With one-shot HSE06 on r2SCAN+rVV10 orbitals and geometries, we obtain for a free-standing (001) slab of polar orthorhombic (Pca21) HfO2 with 6 cation layers (ε_biaxial = -1.5%, 1 OH⁻(ads) on P+ and 1 H⁺(ads) on P− per cell of area 25 Å², polar axis ∥ [001]) (remark: not checked against measurements) a surface energy (mean of both faces, relative to the equally strained crystal and free H2O at 0 K) of 1.29 J/m², an energy relative to the bulk monoclinic (P21/c) phase without strain and free H2O at 0 K of 439.5 meV per cation and an energy of the equally strained crystal that it was cut from relative to the bulk monoclinic (P21/c) phase without strain of 98.1 meV per cation. With one-shot HSE06 on r2SCAN+rVV10 orbitals and geometries, we obtain for a free-standing (110) film of 8 cation layers cut from polar orthorhombic (Pca21) ZrO2 (polar axis c, with 1 HF taken up on each face per 37 Å² cell) (remark: not checked against measurements) a surface energy (mean of both faces, relative to the crystal and free HF at 0 K) of 0.40 J/m², an energy relative to the bulk monoclinic (P21/c) phase and free HF at 0 K of 178.4 meV per cation, an energy of the crystal that it was cut from relative to the bulk monoclinic (P21/c) phase of 62.4 meV per cation and an energy change from the bare film (per HF taken up, negative if favorable) of -2.625 eV. With r2SCAN+rVV10, we obtain for an unsupported (001) nanosheet comprising 6 cationic layers of m-Hf0.5Zr0.5O2 (P21/c) (Hf/Zr alternating plane by plane, ε_xx = ε_yy = -1.5%, unpassivated) (remark: not checked against measurements) a surface energy (mean of both faces, relative to the equally strained crystal) of 1.85 J/m², an energy relative to the bulk monoclinic (P21/c) phase without strain of 520.3 meV per cation, an energy of the equally strained crystal that it was cut from relative to the bulk monoclinic (P21/c) phase without strain of 22.1 meV per cation and a magnitude of the difference between its faces' vacuum levels of 0.12 eV.